Relaxed structures from a DFT study of an O vacancy holding one H in amorphous In-Mg-Zn oxide (In:Mg:Zn = 3:1:2)

They can include metastable forms and reference structures, such as a clean host or a free molecule. Learned potentials proposed many of the starting structures, and made any amorphous part.

A periodic cell (HIn36Mg12O89Zn24, net moment 1 μB), relaxed in HSE06:
162
Lattice="12.78 0 0 0 12.78 0 0 0 12.78" pbc="T T T"
In 4.905 4.121 0.059
Zn 8.645 3.276 0.16
Zn 1.582 4.501 0.256
H 5.993 2.648 0.355
O 10.569 2.688 0.458
In 10.968 5.014 0.508
O 8.746 7.883 0.639
Zn 4.718 9.124 0.551
O 9.533 12.527 0.673
Mg 7.732 11.436 0.804
O 3.122 3.476 0.896
O 0.796 11.396 0.967
O 8.907 5.019 1.08
O 11.558 6.986 1.052
In 4.411 12.01 1.12
In 7.173 6.488 1.193
Mg 11.578 11.596 1.188
Mg 1.685 9.729 1.323
O 2.478 6.35 1.426
O 3.037 0.615 1.542
O 0.032 4.609 1.501
In 12.528 2.549 1.666
O 5.584 7.907 1.719
O 5.651 5.12 1.768
O 3.562 10.21 1.784
O 6.305 12.647 1.815
O 12.043 0.626 1.964
Zn 6.41 1.806 1.954
O 8.224 2.433 1.956
In 9.916 1.08 2.265
In 0.584 6.559 2.315
In 9.867 7.539 2.404
Mg 1.251 12.645 2.44
O 0.552 8.618 2.473
O 7.859 10.426 2.523
Zn 3.24 2.851 2.699
In 4.2 6.505 2.697
O 1.428 2.05 3.045
In 9.095 4.136 3.039
Zn 6.838 8.793 3
O 11.283 11.055 3.006
O 7.914 7.121 3.15
O 5.148 2.394 3.307
O 10.782 2.84 3.284
O 10.484 5.677 3.291
Zn 6.451 11.514 3.537
O 3.44 4.57 3.737
O 1.611 11.134 3.802
O 3.268 8.034 3.877
In 3.526 10.139 3.938
O 10.282 8.74 3.991
In 12.606 9.898 3.981
In 9.515 10.854 4
O 9.627 0.39 4.207
In 5.448 4.236 4.345
O 0.767 5.973 4.303
O 5.662 9.394 4.445
O 4.648 11.987 4.35
O 5.537 6.315 4.529
O 7.672 4.295 4.555
Zn 5.102 1.123 4.761
Zn 11.715 5.496 4.773
Mg 7.462 6.324 4.854
Zn 1.733 7.629 4.978
O 7.698 11.384 5.044
In 1.545 1.975 5.051
In 10.869 1.992 5.167
Zn 2.35 5.061 5.244
Mg 4.558 7.748 5.488
O 3.349 1.289 5.723
O 0.421 8.84 5.707
Zn 8.357 0.284 5.778
O 12.632 1.166 5.752
O 10.389 10.484 5.927
O 6.614 1.254 6.01
O 11.37 3.971 6.132
In 9.99 8.407 6.08
Zn 7.571 2.996 6.161
O 2.96 6.646 6.211
O 11.165 6.658 6.214
O 3.37 9.855 6.214
In 6.563 10.115 6.234
O 5.216 3.608 6.325
O 1.747 3.545 6.409
In 3.652 12.051 6.388
O 9.323 1.984 6.501
O 8.412 6.94 6.481
In 9.741 5.256 7.04
Zn 1.52 9.903 6.955
O 5.651 8.357 7.095
Mg 3.547 2.771 7.231
Zn 0.199 0.195 7.338
Mg 12.613 7.607 7.292
O 5.438 11.482 7.328
O 1.776 11.807 7.322
O 8.217 9.529 7.446
O 7.985 4.271 7.558
In 0.046 3.959 7.702
In 9.795 10.889 7.882
O 8.389 12.581 7.856
In 6.341 0.444 7.998
O 10.98 8.6 8.021
Zn 4.173 9.205 8.044
O 11.226 12.527 8.024
O 0.676 5.98 8.147
Zn 2.758 6.173 8.057
In 5.885 4.362 8.153
O 3.855 0.937 8.336
In 7.326 7.822 8.276
In 9.883 1.29 8.397
O 3.75 4.423 8.522
O 1.041 8.837 8.519
O 10.62 5.496 8.902
O 6.304 2.42 9.04
O 11.311 2.755 9.011
O 0.756 0.764 9.17
O 6.373 6.093 9.162
O 3.473 7.655 9.173
Mg 10.419 7.36 9.394
Zn 12.198 9.432 9.438
In 2.466 12.33 9.362
O 3.736 10.538 9.536
O 1.039 3.759 9.593
O 10.685 10.688 9.818
Mg 12.087 12.143 9.783
Zn 4.648 1.565 9.98
O 8.646 7.415 9.989
O 6.067 0.046 10.143
Zn 10.16 3.996 10.099
O 6.303 8.918 10.064
In 0.047 5.736 10.181
Mg 2.952 4.326 10.331
In 2.265 9.14 10.328
O 0.85 10.876 10.281
O 9.333 1.176 10.415
In 0.018 2.207 10.537
Mg 7.75 5.702 10.544
In 5.046 7.128 10.547
O 11.932 7.684 10.585
In 5.665 10.836 10.568
In 7.43 1.85 10.755
O 8.41 3.918 11.044
O 3.858 2.727 11.196
O 12.052 0.377 11.448
O 11.499 4.66 11.369
O 4.285 5.405 11.419
O 2.717 12.706 11.443
O 1.662 5.636 11.459
Zn 9.841 10.838 11.515
In 7.88 8.514 11.623
O 3.866 8.387 11.77
O 7.998 10.566 11.779
O 6.757 6.705 11.908
Zn 0.94 11.912 11.965
Zn 10.341 1.001 12.105
O 1.363 8.727 12.321
Zn 2.602 7.051 12.412
O 0.819 2.579 12.489
In 12.102 8.479 12.501
In 2.693 1.672 12.561
O 5.479 10.818 12.622
O 11.097 10.168 12.74

A periodic cell (HIn36Mg12O89Zn24, charge -1), relaxed in r2SCAN:
162
Lattice="12.78 0 0 0 12.78 0 0 0 12.78" pbc="T T T"
In 4.926 4.006 0.055
Zn 8.526 3.22 0.166
Zn 1.572 4.518 0.256
In 10.913 4.937 0.387
O 10.506 2.684 0.469
H 5.507 2.336 0.633
O 8.734 7.894 0.622
Zn 4.71 9.112 0.568
O 9.505 12.519 0.646
Mg 7.662 11.435 0.766
O 3.083 3.493 0.915
O 11.495 6.924 0.972
O 0.757 11.405 0.979
In 4.338 12.017 0.993
O 8.864 4.978 1.067
Mg 11.535 11.629 1.143
In 7.164 6.462 1.165
O 2.431 6.343 1.436
Mg 1.646 9.751 1.403
O 12.768 4.612 1.465
O 3.006 0.619 1.615
In 12.5 2.561 1.699
O 5.564 7.872 1.714
O 5.66 5.065 1.752
O 3.549 10.215 1.772
O 6.242 12.592 1.819
O 12.015 0.627 1.984
Zn 6.345 1.754 1.98
O 8.156 2.408 2.05
In 9.875 1.086 2.25
In 0.505 6.528 2.307
In 9.87 7.527 2.37
O 0.425 8.595 2.429
O 7.843 10.404 2.484
Mg 1.192 12.647 2.465
Zn 3.249 2.799 2.694
In 4.173 6.471 2.684
In 9.083 4.133 3.043
Zn 6.827 8.781 2.973
O 11.25 11.053 2.95
O 1.4 2.061 3.056
O 7.912 7.119 3.132
O 10.786 2.845 3.277
O 10.476 5.687 3.311
O 5.116 2.364 3.375
Zn 6.405 11.501 3.506
O 3.43 4.557 3.727
O 1.553 11.068 3.747
O 3.249 8.051 3.852
In 3.51 10.173 3.95
O 10.315 8.731 3.966
In 12.501 9.861 4.003
In 9.486 10.863 3.951
O 9.638 0.382 4.209
In 5.451 4.224 4.345
O 0.771 5.971 4.307
O 5.655 9.393 4.417
O 4.646 11.98 4.439
O 5.529 6.318 4.506
O 7.674 4.306 4.586
Zn 5.12 1.104 4.818
Zn 11.719 5.496 4.771
Mg 7.457 6.327 4.84
Zn 1.734 7.636 4.965
O 7.681 11.4 5
In 1.571 2.003 5.062
In 10.892 1.981 5.161
Zn 2.365 5.072 5.24
Mg 4.559 7.764 5.462
O 0.438 8.84 5.719
Zn 8.367 0.284 5.762
O 12.663 1.165 5.777
O 3.363 1.307 5.769
O 10.459 10.497 5.858
O 6.631 1.241 6.051
O 11.389 3.977 6.1
In 9.979 8.414 6.061
Zn 7.567 3.001 6.177
O 2.982 6.66 6.194
O 11.185 6.681 6.205
O 3.378 9.87 6.233
In 6.566 10.13 6.212
O 5.255 3.603 6.34
O 1.78 3.573 6.421
O 9.323 1.994 6.482
O 8.415 6.921 6.465
In 3.69 12.078 6.491
In 9.767 5.252 7.021
Zn 1.526 9.928 6.961
O 5.657 8.365 7.068
Mg 3.571 2.777 7.258
Mg 12.635 7.625 7.285
Zn 0.254 0.264 7.4
O 8.274 9.519 7.364
O 5.489 11.46 7.402
O 1.783 11.819 7.376
O 8.038 4.25 7.595
In 0.064 3.977 7.695
In 9.879 10.883 7.843
O 8.442 12.537 7.806
Zn 2.795 6.163 8.039
O 11.003 8.656 8.004
Zn 4.19 9.204 8.048
O 11.27 12.553 8.026
In 6.424 0.436 8.061
O 0.739 6.006 8.109
In 5.923 4.352 8.183
In 7.339 7.84 8.252
O 3.866 0.929 8.37
In 9.876 1.305 8.388
O 3.776 4.432 8.515
O 1.048 8.857 8.53
O 11.351 2.769 8.94
O 10.758 5.544 8.851
O 6.34 2.424 9.07
O 6.396 6.118 9.139
O 3.485 7.65 9.164
O 0.788 0.798 9.252
Mg 10.462 7.393 9.375
In 2.496 12.344 9.437
Zn 12.224 9.468 9.457
O 3.743 10.529 9.543
O 1.09 3.775 9.582
O 10.71 10.707 9.822
Mg 12.095 12.185 9.808
Zn 4.72 1.54 10.024
Zn 10.213 4.034 9.998
O 8.686 7.454 9.956
O 6.31 8.906 10.019
O 6.077 0.038 10.165
In 0.112 5.757 10.154
Mg 2.981 4.306 10.324
In 2.278 9.138 10.341
O 0.862 10.905 10.303
O 9.304 1.193 10.377
Mg 7.785 5.755 10.519
In 5.046 7.098 10.55
In 5.709 10.83 10.546
In 12.755 2.291 10.582
O 11.969 7.691 10.585
In 7.449 2.027 10.903
O 8.597 4.09 10.987
O 3.807 2.674 11.184
O 11.646 4.509 11.305
O 4.398 5.301 11.371
O 12.024 0.397 11.487
O 1.728 5.658 11.458
Zn 9.824 10.904 11.494
In 7.895 8.543 11.601
O 2.802 12.612 11.577
O 7.978 10.608 11.714
O 3.868 8.361 11.78
O 6.766 6.744 11.885
Zn 0.933 11.905 11.99
Zn 10.273 1.028 12.066
O 1.363 8.766 12.353
O 0.802 2.577 12.526
Zn 2.557 7.106 12.461
In 12.092 8.492 12.526
In 2.667 1.663 12.603
O 5.512 10.776 12.621
O 11.058 10.178 12.714

A periodic cell (HIn36Mg12O89Zn24, charge -1), relaxed in HSE06:
162
Lattice="12.78 0 0 0 12.78 0 0 0 12.78" pbc="T T T"
In 4.903 4.027 0.051
Zn 8.539 3.215 0.182
Zn 1.541 4.482 0.213
In 10.919 4.947 0.417
O 10.526 2.693 0.484
H 5.52 2.374 0.633
O 8.749 7.861 0.622
Zn 4.703 9.114 0.553
O 9.541 12.53 0.679
Mg 7.741 11.448 0.816
O 3.07 3.491 0.897
O 11.519 6.928 1.001
O 0.764 11.394 0.964
O 8.876 4.971 1.08
In 4.391 12.008 1.081
In 7.172 6.465 1.162
Mg 11.548 11.614 1.171
O 2.461 6.365 1.438
Mg 1.663 9.744 1.363
O 12.777 4.603 1.466
O 3.012 0.594 1.564
In 12.518 2.552 1.688
O 5.653 5.095 1.716
O 5.579 7.888 1.707
O 3.556 10.21 1.788
O 6.28 12.589 1.846
O 12.041 0.629 1.985
Zn 6.364 1.768 1.996
O 8.184 2.397 2.072
In 9.905 1.089 2.273
In 0.545 6.525 2.293
In 9.866 7.515 2.384
O 0.482 8.589 2.427
Mg 1.22 12.632 2.44
O 7.878 10.403 2.514
Zn 3.254 2.854 2.692
In 4.199 6.488 2.682
In 9.088 4.122 3.046
Zn 6.84 8.779 2.977
O 11.271 11.055 2.986
O 1.429 2.068 3.058
O 7.912 7.113 3.13
O 10.795 2.843 3.293
O 10.457 5.678 3.322
O 5.121 2.385 3.383
Zn 6.424 11.481 3.54
O 3.453 4.587 3.728
O 1.574 11.079 3.753
O 3.275 8.049 3.865
O 10.317 8.726 3.966
In 12.552 9.854 3.967
In 3.515 10.163 3.954
In 9.508 10.855 3.979
O 9.653 0.384 4.22
O 0.77 5.974 4.288
In 5.449 4.233 4.377
O 5.674 9.417 4.421
O 4.635 11.985 4.419
O 5.547 6.318 4.51
O 7.67 4.301 4.571
Zn 5.115 1.114 4.823
Zn 11.719 5.499 4.77
Mg 7.474 6.32 4.84
Zn 1.743 7.629 4.961
O 7.698 11.39 5.025
In 1.568 1.983 5.059
In 10.885 1.994 5.173
Zn 2.355 5.067 5.234
Mg 4.568 7.754 5.464
O 0.435 8.838 5.699
Zn 8.372 0.285 5.77
O 12.653 1.184 5.768
O 3.353 1.298 5.765
O 10.411 10.477 5.893
O 6.635 1.249 6.054
O 11.383 3.986 6.12
In 9.995 8.409 6.061
Zn 7.583 3.001 6.175
O 2.979 6.652 6.194
O 11.186 6.679 6.206
O 3.374 9.873 6.225
In 6.565 10.134 6.227
O 1.765 3.561 6.406
O 5.24 3.608 6.351
O 9.337 1.993 6.501
O 8.428 6.944 6.462
In 3.679 12.073 6.469
Zn 1.519 9.919 6.949
In 9.767 5.271 7.034
O 5.656 8.37 7.069
Mg 3.562 2.77 7.261
Mg 12.628 7.618 7.291
O 1.774 11.815 7.343
Zn 0.216 0.224 7.364
O 8.237 9.53 7.407
O 5.475 11.487 7.364
O 8.019 4.286 7.56
In 0.063 3.97 7.696
O 8.436 12.551 7.82
In 9.834 10.878 7.861
Zn 2.79 6.161 8.04
O 10.998 8.64 8.009
Zn 4.168 9.188 8.036
O 11.241 12.533 8.018
In 6.427 0.432 8.057
O 0.723 5.991 8.122
In 5.92 4.347 8.187
In 7.329 7.846 8.26
O 3.827 0.941 8.371
In 9.886 1.3 8.399
O 3.776 4.427 8.516
O 1.048 8.845 8.517
O 10.732 5.553 8.858
O 11.353 2.774 8.95
O 6.341 2.418 9.063
O 6.388 6.122 9.135
O 0.749 0.777 9.207
O 3.479 7.648 9.168
Mg 10.448 7.395 9.385
In 2.46 12.349 9.396
Zn 12.215 9.459 9.452
O 3.705 10.528 9.524
O 1.08 3.763 9.58
O 10.683 10.699 9.819
Mg 12.073 12.169 9.792
Zn 4.714 1.527 10.012
Zn 10.222 4.043 10.023
O 8.671 7.475 9.964
O 6.295 8.924 10.04
O 6.045 0.006 10.128
In 0.099 5.754 10.155
Mg 2.987 4.3 10.32
In 2.262 9.137 10.328
O 0.828 10.881 10.286
O 9.309 1.231 10.375
In 12.776 2.253 10.549
Mg 7.776 5.774 10.519
In 5.043 7.105 10.548
In 5.636 10.828 10.542
O 11.959 7.688 10.589
In 7.461 2.071 10.891
O 8.578 4.109 10.971
O 3.834 2.68 11.191
O 11.627 4.569 11.329
O 4.391 5.313 11.364
O 1.718 5.645 11.443
O 12.013 0.397 11.457
Zn 9.84 10.859 11.512
O 2.712 12.669 11.488
In 7.88 8.543 11.618
O 3.858 8.358 11.769
O 8.001 10.58 11.798
O 6.758 6.757 11.886
Zn 0.907 11.917 11.969
Zn 10.277 1.035 12.073
O 1.356 8.745 12.329
Zn 2.562 7.082 12.444
O 0.804 2.557 12.499
In 12.095 8.474 12.523
In 2.681 1.659 12.583
O 5.448 10.796 12.598
O 11.083 10.161 12.738

A periodic cell (HIn36Mg12O89Zn24, charge +1), relaxed in r2SCAN:
162
Lattice="12.78 0 0 0 12.78 0 0 0 12.78" pbc="T T T"
H 6.121 0.872 0.116
Zn 8.764 3.426 0.128
O 5.528 10.844 0.073
Zn 1.764 4.553 0.324
In 11.148 5.077 0.293
O 10.623 2.649 0.411
Mg 7.647 11.638 0.627
Zn 4.721 9.097 0.685
O 9.484 12.603 0.668
O 3.348 3.456 0.786
O 9.177 5.183 0.881
O 11.476 7.128 0.907
O 6.202 0.593 1.046
O 8.304 8.19 0.999
O 0.598 11.263 0.99
In 7.136 6.276 1.136
Mg 11.383 11.552 1.175
O 6.096 4.439 1.356
O 0.088 4.658 1.413
Mg 1.604 9.654 1.398
In 4.392 12.042 1.409
O 2.393 6.37 1.472
O 2.858 0.561 1.563
In 12.528 2.567 1.664
O 5.591 7.716 1.785
O 3.475 10.145 1.824
O 8.325 2.674 1.944
Zn 6.448 2.487 1.967
O 12.019 0.591 2.071
In 9.885 1.23 2.21
In 0.368 6.545 2.388
In 9.826 7.561 2.36
O 7.712 10.758 2.365
Mg 1.145 12.598 2.365
Zn 3.292 2.994 2.64
O 0.587 8.579 2.721
In 4.063 6.594 2.783
Zn 7.085 8.848 2.782
O 11.091 10.475 2.796
O 1.456 2.302 2.998
In 9.193 4.426 3.013
O 8.13 6.308 2.994
O 10.885 5.913 3.213
O 10.81 2.985 3.269
O 5.137 2.453 3.356
Zn 6.418 11.325 3.624
O 4.715 12.121 3.618
O 3.539 4.685 3.698
O 1.537 11.259 3.842
In 9.412 10.883 3.878
O 3.308 8.14 3.978
O 8.932 8.671 3.985
In 3.479 10.242 3.982
O 9.695 0.373 4.125
In 12.597 10.028 4.125
O 5.766 9.467 4.344
In 5.513 4.263 4.446
O 0.851 5.935 4.365
O 5.6 6.366 4.478
Zn 5.174 1.043 4.681
O 7.747 4.252 4.676
Mg 7.514 6.346 4.825
Zn 11.814 5.488 4.865
Zn 1.726 7.636 4.947
In 1.619 1.913 4.963
In 10.903 2.043 5.119
O 7.735 11.424 5.065
Zn 2.409 5.053 5.264
Mg 4.609 7.756 5.503
O 3.433 1.191 5.631
O 10.61 10.352 5.64
Zn 8.407 0.336 5.705
O 12.671 1.196 5.714
O 0.483 8.859 5.751
O 6.627 1.224 5.992
In 9.794 8.389 5.997
O 11.382 4.005 6.139
O 11.067 6.729 6.145
Zn 7.601 2.972 6.195
O 3.032 6.662 6.195
O 3.411 10.072 6.193
In 6.602 10.118 6.218
O 1.826 3.49 6.354
O 5.225 3.603 6.368
O 9.356 1.962 6.461
O 8.312 6.869 6.562
In 3.604 12.181 6.718
Zn 1.566 9.915 6.992
In 9.704 5.24 7.05
O 5.646 8.428 7.108
Mg 3.564 2.791 7.24
Mg 12.568 7.649 7.235
O 8.318 9.52 7.33
O 5.504 11.532 7.294
Zn 0.218 0.347 7.371
O 1.664 11.805 7.442
In 0.117 3.911 7.652
O 8.045 4.145 7.704
In 9.982 10.856 7.699
O 8.491 12.507 7.791
O 10.967 8.714 7.941
In 6.516 0.407 8.04
O 0.678 5.996 8.034
Zn 2.78 6.218 8.035
O 11.246 12.566 7.955
Zn 4.234 9.273 8.127
In 5.91 4.392 8.178
O 3.684 0.931 8.318
In 7.329 7.899 8.325
In 9.842 1.298 8.413
O 3.756 4.469 8.487
O 1.066 8.832 8.531
O 11.29 2.767 8.946
O 10.579 5.622 8.898
O 6.249 2.39 8.983
O 0.691 0.856 9.227
O 6.432 6.144 9.164
O 3.484 7.695 9.179
Mg 10.41 7.493 9.357
Zn 12.239 9.497 9.391
O 1.071 3.779 9.535
In 2.344 12.348 9.484
O 3.72 10.577 9.57
O 10.709 10.732 9.727
Mg 12.068 12.213 9.771
Zn 4.645 1.459 9.915
Zn 10.162 4.034 9.968
O 6.008 0.029 10.146
In 0.104 5.783 10.091
O 8.676 7.597 10.075
O 6.248 8.949 10.088
Mg 2.914 4.329 10.27
O 0.784 10.882 10.326
O 9.13 1.27 10.42
In 2.268 9.147 10.362
Mg 7.854 5.814 10.516
O 11.965 7.711 10.514
In 12.725 2.343 10.616
In 5.041 7.133 10.562
In 5.629 10.863 10.724
In 7.3 2.193 10.844
O 8.525 4.056 11.009
O 3.764 2.641 11.061
O 11.66 4.474 11.204
O 4.311 5.359 11.294
Zn 9.722 10.896 11.3
O 11.988 0.418 11.456
O 1.68 5.662 11.457
O 2.633 12.63 11.533
In 7.799 8.605 11.737
O 7.888 10.689 11.652
O 6.798 6.723 11.903
O 3.894 8.383 11.856
Zn 10.243 1.01 12.031
Zn 0.836 11.911 12.039
O 1.348 8.747 12.347
In 5.098 3.859 12.384
In 12.069 8.631 12.386
O 0.855 2.614 12.539
Zn 2.554 7.09 12.457
In 2.684 1.639 12.577
O 10.853 10.185 12.628

A periodic cell (HIn36Mg12O89Zn24, charge +1), relaxed in HSE06:
162
Lattice="12.78 0 0 0 12.78 0 0 0 12.78" pbc="T T T"
O 5.513 10.843 0.046
H 6.162 0.85 0.123
Zn 8.748 3.452 0.154
Zn 1.758 4.534 0.299
In 11.157 5.042 0.324
O 10.635 2.68 0.428
Mg 7.694 11.628 0.642
Zn 4.728 9.089 0.672
O 9.517 12.614 0.68
O 3.354 3.455 0.766
O 9.196 5.197 0.907
O 11.499 7.092 0.943
O 6.234 0.571 1.048
O 8.31 8.15 0.983
O 0.645 11.293 0.988
In 7.118 6.264 1.119
O 6.165 4.383 1.247
Mg 11.431 11.566 1.203
Mg 1.646 9.678 1.343
O 0.108 4.651 1.431
In 4.423 12.036 1.409
O 2.904 0.561 1.523
O 2.419 6.382 1.469
In 12.548 2.566 1.669
O 5.587 7.699 1.784
O 3.504 10.145 1.825
Zn 6.464 2.47 1.959
O 8.346 2.656 1.965
O 12.05 0.609 2.064
In 9.911 1.225 2.231
In 9.796 7.47 2.349
In 0.428 6.552 2.365
O 7.746 10.744 2.37
Mg 1.197 12.621 2.354
Zn 3.309 3.004 2.623
O 0.607 8.593 2.629
In 4.063 6.619 2.802
Zn 7.135 8.833 2.775
O 11.152 10.586 2.872
O 1.485 2.272 3.004
In 9.171 4.401 3.026
O 8.075 6.288 2.988
O 10.816 5.852 3.238
O 10.811 2.966 3.287
O 5.152 2.475 3.355
Zn 6.451 11.308 3.63
O 4.752 12.117 3.598
O 3.545 4.702 3.686
O 1.601 11.271 3.828
In 9.439 10.874 3.916
O 3.306 8.151 3.996
O 8.993 8.655 3.95
In 12.698 10.021 4.046
In 3.523 10.244 3.978
O 9.697 0.381 4.138
O 0.837 5.968 4.348
O 5.777 9.466 4.35
In 5.495 4.261 4.471
O 5.588 6.355 4.495
Zn 5.17 1.052 4.677
O 7.721 4.24 4.667
Mg 7.502 6.32 4.829
Zn 11.798 5.51 4.864
In 1.613 1.912 4.971
Zn 1.738 7.635 4.992
In 10.895 2.052 5.135
O 7.745 11.407 5.077
Zn 2.395 5.051 5.243
Mg 4.61 7.746 5.513
O 3.418 1.176 5.619
Zn 8.409 0.331 5.712
O 12.666 1.23 5.728
O 0.463 8.878 5.721
O 10.517 10.355 5.718
O 6.634 1.232 5.988
In 9.777 8.396 6.008
Zn 7.621 2.969 6.196
O 11.372 4.026 6.157
O 3.025 6.651 6.197
O 11.054 6.747 6.151
O 3.396 10.087 6.194
In 6.593 10.121 6.226
O 1.808 3.497 6.345
O 5.189 3.606 6.376
O 9.368 1.959 6.484
O 8.307 6.88 6.548
In 3.586 12.189 6.725
Zn 1.538 9.932 6.979
In 9.7 5.265 7.064
O 5.633 8.435 7.109
Mg 3.541 2.798 7.248
Mg 12.538 7.668 7.244
O 5.493 11.561 7.251
Zn 0.18 0.328 7.366
O 8.275 9.514 7.365
O 1.65 11.815 7.432
In 0.101 3.93 7.655
O 8.022 4.181 7.676
In 9.935 10.85 7.739
O 8.482 12.52 7.806
In 6.517 0.404 8.028
Zn 2.766 6.218 8.039
O 10.945 8.704 7.97
O 11.22 12.554 7.973
O 0.654 6.006 8.052
Zn 4.205 9.272 8.111
In 5.898 4.381 8.173
O 3.648 0.934 8.315
In 7.309 7.893 8.324
In 9.847 1.295 8.429
O 3.747 4.47 8.485
O 1.047 8.844 8.519
O 10.558 5.623 8.907
O 6.251 2.382 8.972
O 11.286 2.771 8.96
O 0.67 0.852 9.217
O 6.408 6.142 9.152
O 3.465 7.702 9.181
Mg 10.395 7.484 9.379
Zn 12.217 9.49 9.406
O 1.056 3.783 9.526
In 2.313 12.351 9.469
O 3.695 10.578 9.562
O 10.69 10.734 9.747
Mg 12.05 12.211 9.773
Zn 4.644 1.446 9.899
Zn 10.166 4.042 9.996
In 0.094 5.787 10.102
O 8.651 7.589 10.07
O 6.234 8.955 10.097
O 5.988 12.775 10.106
Mg 2.906 4.325 10.259
In 2.252 9.155 10.342
O 0.773 10.884 10.316
O 9.131 1.309 10.424
Mg 7.826 5.815 10.51
O 11.947 7.705 10.54
In 12.734 2.335 10.597
In 5.026 7.136 10.551
In 5.598 10.856 10.715
In 7.301 2.214 10.83
O 3.761 2.638 11.045
O 8.511 4.073 11.022
O 11.661 4.502 11.223
O 4.306 5.358 11.27
O 11.982 0.434 11.444
O 1.674 5.659 11.449
Zn 9.764 10.857 11.364
O 2.609 12.659 11.497
In 7.78 8.591 11.729
O 7.925 10.651 11.695
O 3.891 8.379 11.845
O 6.777 6.729 11.896
Zn 10.249 1.039 12.044
Zn 0.821 11.931 12.022
In 5.085 3.851 12.34
O 1.349 8.747 12.315
Zn 2.56 7.083 12.444
In 12.081 8.588 12.422
O 0.858 2.608 12.527
In 2.688 1.642 12.558
O 10.933 10.181 12.671

A periodic cell (HIn36Mg12O89Zn24, charge +1), relaxed in r2SCAN:
162
Lattice="12.78 0 0 0 12.78 0 0 0 12.78" pbc="T T T"
Zn 8.464 3.367 0.228
Zn 1.666 4.552 0.274
In 10.947 4.879 0.425
O 4.977 1.409 0.503
O 10.405 2.695 0.484
Zn 4.678 9.104 0.609
O 8.659 7.945 0.665
O 9.446 12.547 0.682
O 3.238 3.493 0.825
Mg 7.735 11.322 0.817
O 11.477 6.867 0.94
In 4.475 12.002 0.931
O 8.896 5.063 1.131
O 0.622 11.462 1.149
Mg 11.374 11.658 1.125
In 7.145 6.471 1.188
O 0.039 4.527 1.466
O 2.392 6.307 1.45
In 12.582 2.467 1.627
O 5.659 5.017 1.707
Mg 1.605 9.874 1.718
O 5.559 7.875 1.761
O 3.574 10.324 1.815
O 8.039 2.491 1.998
O 6.301 12.424 1.967
O 11.834 0.67 2.055
Zn 6.359 1.59 2.076
In 9.759 1.203 2.239
In 0.444 6.444 2.339
In 9.871 7.516 2.347
O 0.308 8.515 2.365
O 8.01 10.331 2.544
Zn 3.272 3.022 2.676
In 4.163 6.486 2.68
O 1.592 1.943 2.877
Zn 6.899 8.761 2.987
Mg 0.37 12.264 2.966
In 9.102 4.225 3.094
O 11.44 11.124 3.075
O 7.946 7.074 3.166
O 5.087 2.364 3.331
O 10.719 2.884 3.313
O 10.584 5.719 3.299
Zn 6.432 11.39 3.607
O 3.446 4.628 3.745
O 1.483 10.78 3.745
O 3.26 8.069 3.849
O 10.342 8.714 3.97
In 3.556 10.18 3.999
In 9.557 10.916 3.977
In 12.38 9.583 4.082
O 9.599 0.385 4.181
In 5.496 4.234 4.302
O 0.781 5.953 4.34
O 5.711 9.452 4.405
O 5.541 6.329 4.488
O 4.62 12.005 4.485
O 7.689 4.313 4.625
Zn 5.116 1.146 4.835
Zn 11.729 5.478 4.83
In 1.586 1.996 4.93
Mg 7.45 6.335 4.884
Zn 1.776 7.607 4.982
O 7.737 11.379 5.066
In 10.883 1.969 5.166
Zn 2.365 5.064 5.288
O 12.688 0.982 5.502
Mg 4.578 7.755 5.478
O 3.345 1.337 5.725
Zn 8.365 0.294 5.776
O 0.455 8.735 5.798
O 10.528 10.453 5.868
O 6.622 1.23 6.081
O 11.387 3.947 6.134
In 9.944 8.394 6.108
Zn 7.568 2.989 6.216
O 3.02 6.651 6.2
O 11.151 6.657 6.245
O 5.245 3.607 6.285
O 3.399 9.875 6.264
In 6.61 10.125 6.262
O 1.71 3.527 6.359
O 9.323 1.964 6.502
O 8.396 6.91 6.509
In 3.714 12.104 6.492
Zn 1.536 9.905 6.951
In 9.747 5.237 7.08
O 5.683 8.371 7.066
Mg 3.533 2.792 7.185
Zn 0.22 0.282 7.297
Mg 12.602 7.603 7.333
O 1.743 11.818 7.296
O 8.325 9.517 7.398
O 5.505 11.433 7.451
O 8.019 4.229 7.649
In 0.052 3.996 7.712
In 9.939 10.892 7.844
O 8.465 12.52 7.867
O 10.988 8.632 8.049
O 11.282 12.606 8.035
In 6.459 0.406 8.09
In 5.852 4.423 8.115
O 0.73 6.029 8.143
Zn 2.773 6.228 8.052
Zn 4.24 9.26 8.068
O 3.826 0.856 8.268
In 7.342 7.854 8.285
O 3.713 4.454 8.428
In 9.84 1.314 8.454
O 1.05 8.938 8.604
O 10.726 5.549 8.919
O 6.232 2.464 8.99
O 11.294 2.776 8.956
O 6.378 6.132 9.136
O 0.818 0.841 9.207
O 3.494 7.713 9.156
In 2.449 12.313 9.307
Mg 10.448 7.396 9.451
Zn 12.209 9.428 9.487
O 1.034 3.806 9.588
O 3.759 10.602 9.601
O 10.824 10.743 9.819
Mg 12.172 12.242 9.841
Zn 4.641 1.536 9.887
O 8.664 7.468 9.999
O 6.285 8.918 10.019
Zn 10.188 4.025 10.051
O 6.017 0.103 10.214
In 0.082 5.767 10.2
Mg 2.928 4.321 10.25
O 9.056 1.377 10.411
In 2.319 9.166 10.371
O 1.013 11.064 10.403
Mg 7.747 5.789 10.529
In 12.725 2.317 10.598
In 5.011 7.098 10.559
In 5.767 10.858 10.571
O 11.971 7.713 10.658
In 7.273 2.334 10.827
O 3.615 2.613 10.961
O 8.55 4.13 11.067
O 4.4 5.238 11.242
O 11.65 4.449 11.33
O 11.835 0.548 11.399
Zn 9.864 10.823 11.437
O 1.722 5.712 11.479
In 7.842 8.556 11.628
O 8.024 10.623 11.669
O 3.849 8.343 11.819
O 6.718 6.743 11.906
Zn 10.11 1.053 12.034
Zn 1.146 11.62 12.199
O 2.96 12.483 12.27
O 1.381 8.934 12.41
H 5.478 1.251 12.465
O 0.872 2.542 12.536
Zn 2.453 7.201 12.529
In 2.761 1.714 12.57
In 12.142 8.507 12.636
O 5.646 10.664 12.649
In 5.102 4.009 12.687
O 10.995 10.14 12.772
